DFT results

According to DFT-r2SCAN, Zn (zinc) (space group C2/m) has a real part ε$_{1}$ of the complex permittivity for 633 nm light of -13 and an imaginary permittivity ε″ at 633 nm of 57.
At the DFT-r2SCAN level, Pd$_{2}$InBi (space group P4/mmm) shows a real part ε$_{1}$ of the complex permittivity for 633 nm light of -0.97 and an imaginary permittivity ε″ at 633 nm of 26.
At the DFT-r2SCAN level, La$_{2}$Pt$_{4}$GaAl (space group P-3m1) shows a real part ε$_{1}$ of the complex permittivity for 633 nm light of -3.2 and an imaginary permittivity ε″ at 633 nm of 9.7.
According to DFT-r2SCAN, BaAl$_{2}$Si$_{2}$ (space group Cmcm) has a real part ε$_{1}$ of the complex permittivity for 633 nm light of 21 and an imaginary permittivity ε″ at 633 nm of 23.
According to DFT-r2SCAN, TaNbRuRh (space group I-4m2) has a real part ε$_{1}$ of the complex permittivity for 633 nm light of 11 and an imaginary permittivity ε″ at 633 nm of 32.
At the DFT-r2SCAN level, ordered In$_{0.6}$Ga$_{0.4}$ (space group P4/mbm) shows a real part ε$_{1}$ of the complex permittivity for 633 nm light of -43 and an imaginary permittivity ε″ at 633 nm of 20.
According to DFT-r2SCAN, FePd$_{5}$ (space group P-62m) has a real part ε$_{1}$ of the complex permittivity for 633 nm light of -10 and an imaginary permittivity ε″ at 633 nm of 23.
According to DFT-r2SCAN, ScPtGe (space group Pnma) has a real part ε$_{1}$ of the complex permittivity for 633 nm light of 2.5 and an imaginary permittivity ε″ at 633 nm of 13.
According to DFT-r2SCAN, LaPt$_{4}$Zn (space group P-6m2) has a real part ε$_{1}$ of the complex permittivity for 633 nm light of -2.2 and an imaginary permittivity ε″ at 633 nm of 21.
At the DFT-r2SCAN level, Nb3C2 (space group P-3m1) shows a real part ε$_{1}$ of the complex permittivity for 633 nm light of 0.59 and an imaginary permittivity ε″ at 633 nm of 27.
At the DFT-r2SCAN level, SrAu4In6 (space group I-42m) shows a real part ε$_{1}$ of the complex permittivity for 633 nm light of -16 and an imaginary permittivity ε″ at 633 nm of 21.
According to DFT-r2SCAN, Ba$_{2}$CuAl$_{4}$Si$_{3}$ (space group P-4m2) has a real part ε$_{1}$ of the complex permittivity for 633 nm light of 1.7 and an imaginary permittivity ε″ at 633 nm of 20.
At the DFT-r2SCAN level, NiGe$_{4}$ (space group I4/mmm) shows a real part ε$_{1}$ of the complex permittivity for 633 nm light of -9.4 and an imaginary permittivity ε″ at 633 nm of 29.
According to DFT-r2SCAN, MgNbPt$_{6}$ (space group P4/mmm) has a real part ε$_{1}$ of the complex permittivity for 633 nm light of 10 and an imaginary permittivity ε″ at 633 nm of 30.
At the DFT-r2SCAN level, Zr$_{6}$RuSe$_{2}$ (space group P-62m) shows a real part ε$_{1}$ of the complex permittivity for 633 nm light of -3.9 and an imaginary permittivity ε″ at 633 nm of 26.
According to DFT-r2SCAN, BaAgGa (space group C2/m) has a real part ε$_{1}$ of the complex permittivity for 633 nm light of -1.8 and an imaginary permittivity ε″ at 633 nm of 14.
At the DFT-r2SCAN level, HfPdAu (space group Cmmm) shows a real part ε$_{1}$ of the complex permittivity for 633 nm light of 12 and an imaginary permittivity ε″ at 633 nm of 8.7.
According to DFT-r2SCAN, Zr4CuC2 (space group Cmcm) has a real part ε$_{1}$ of the complex permittivity for 633 nm light of 0.97 and an imaginary permittivity ε″ at 633 nm of 11.
According to r2SCAN+rVV10, Y$_{6}$SnP$_{2}$Te$_{3}$ (space group C2/m) has a real part ε$_{1}$ of the complex permittivity for 633 nm light of 5.4 and an imaginary permittivity ε″ at 633 nm of 8.2.
At the DFT-r2SCAN level, Er$_{4}$NiGa$_{12}$ (space group Im-3m) shows a real part ε$_{1}$ of the complex permittivity for 633 nm light of -5.3 and an imaginary permittivity ε″ at 633 nm of 33.
At the DFT-r2SCAN level, TiFeCo$_{2}$Ir$_{2}$Al$_{2}$ (space group P-4m2) shows a real part ε$_{1}$ of the complex permittivity for 633 nm light of 22 and an imaginary permittivity ε″ at 633 nm of 24.
At the DFT-r2SCAN level, CeMgNi$_{4}$ (space group F-43m) shows a real part ε$_{1}$ of the complex permittivity for 633 nm light of -4.1 and an imaginary permittivity ε″ at 633 nm of 27.
At the DFT-r2SCAN level, V4Cr3Ni (space group Pmmm) shows a real part ε$_{1}$ of the complex permittivity for 633 nm light of 12 and an imaginary permittivity ε″ at 633 nm of 24.
At the DFT-r2SCAN level, Ta3Mo8 (space group C2/m) shows a real part ε$_{1}$ of the complex permittivity for 633 nm light of -2.2 and an imaginary permittivity ε″ at 633 nm of 28.